Simulation summary

1. FeB-type TiSi, (010) slab, d_slab = 3.6 Å: r²SCAN γ_surf 2.04 J m-2
2. CoNiSi2 [P21], (001) surface, 13.3 Å film: GGA-PBEsol γ_surf 1.53 J m-2
3. TiMo [Cmmm], (010) slab, d_slab = 13.8 Å: GGA-PBEsol (remark: doubtful: it includes the strain energy of another functional's geometry) γ_surf 2.42 J m-2
4. fcc Fe, (001) slab, d_slab = 14.0 Å: GGA-PBEsol (remark: not the ground state; doubtful: it includes the strain energy of another functional's geometry) γ_surf 3.58 J m-2 [measured: Fe (γ, Fm-3m): mean surface energy 2.1 J/m² (polycrystal)]
5. WMo2AlN4 [Cm], (010) surface, 7.7 Å film: r²SCAN (remark: doubtful: it includes the strain energy of another functional's geometry) γ_surf 1.46 J m-2
6. KAuS [Cmcm], (100) slab, d_slab = 6.3 Å: r²SCAN γ_surf 0.22 J m-2
7. TiO2 [Pnma], (001) slab, d_slab = 18.1 Å: WC (remark: doubtful: it includes the strain energy of another functional's geometry) γ_surf 0.92 J m-2 [measured: TiO2 (rutile, P42/mnm): mean surface energy 2.2 J/m² (surface enthalpy)]
8. reidite (ZrSiO4) [I41/a], (001) surface, 5.3 Å film: GGA-PBE γ_surf 0.82 J m-2
9. HfTiN2 [P-3m1], (10-10) slab, d_slab = 10.5 Å: GGA-PBE (remark: doubtful: it includes the strain energy of another functional's geometry) γ_surf 1.62 J m-2
10. β-Si3N4, (0001) slab, d_slab = 4.4 Å: LDA (remark: doubtful: it includes the strain energy of another functional's geometry) γ_surf 3.27 J m-2 [measured: Si3N4 (phase not stated): mean surface energy 1.8 J/m² (powder, clean, not oxidised)]
11. CdHgS2 [R3m], (11-20) surface, 4.1 Å film: GGA-PBEsol γ_surf 0.27 J m-2
12. B20 PtAl, (001) slab, d_slab = 9.7 Å: r²SCAN (remark: doubtful: it includes the strain energy of another functional's geometry) γ_surf 1.53 J m-2
13. Al2B3P5 [Cm], (010) slab, d_slab = 6.8 Å: PET-MAD-S 1.6 (machine-learned potential) γ_surf 1.14 J m-2
14. Zn2SSe [R3m], (11-20) slab, d_slab = 3.9 Å: LDA (remark: doubtful: it includes the strain energy of another functional's geometry) γ_surf 0.48 J m-2
15. Hf2Ta3C5 [I4/mmm], (110) slab, d_slab = 6.8 Å: r²SCAN+rVV10 (remark: doubtful: it includes the strain energy of another functional's geometry) γ_surf 1.97 J m-2
16. TiMoN2 [P-6m2], (11-20) surface, 8.5 Å film: MACE-MPA-0 (machine-learned potential) γ_surf 2.16 J m-2